DFT-r2SCAN predicts that N substituting for O (next to 3 Ni) in Ni3ZnO7 [R-3] (1 in 28) has a net spin magnetization integrated over the cell of 1 μB and a maximum site-projected spin moment of 0.549 μB.

r2SCAN+D3(BJ) gives P at the S position (next to 3 Sn) in Sn2Mo2S5Se3 [Cm] (1 in 15) (remark: doubtful) a net spin magnetization integrated over the cell of 0.333 μB and a maximum site-projected spin moment of 0.157 μB.

DFT-PBEsol gives Cr at the Si position in ilmenite-type magnesium metasilicate (1 in 8) a net spin magnetization integrated over the cell of 2 μB and a maximum site-projected spin moment of 1.706 μB.

r2SCAN+D3(BJ) predicts that a neutral Sb vacancy (site 2 of 4) in InAl4AsSb4 [R3m] (70-atom cell) (remark: doubtful) has a net spin magnetization integrated over the cell of 0.452 μB and a maximum site-projected spin moment of 0.069 μB.

rVV10 gives neutral Mo on the Te site (site 3 of 3) in W3MoS5Te3 [Cm] (24-atom cell) a net spin magnetization integrated over the cell of 2 μB and a maximum site-projected spin moment of 1.440 μB.

DFT (LDA) gives P at the Se position (site 1 of 4) in ordered In0.75Ga0.25Se [P-6m2] (1 in 24) (remark: doubtful) a net spin magnetization integrated over the cell of 0.101 μB and a maximum site-projected spin moment of 0.042 μB.

HLE17 predicts that Br at the Te position in Ca2TeCl2 [P-3m1] (1 in 6) (remark: doubtful) has a net spin magnetization integrated over the cell of 1.007 μB.

r2SCAN+D3(BJ)-ATM gives Mo at the Ta position in Mg2TaN3 [C2/m] (1 in 6) a net spin magnetization integrated over the cell of 1 μB.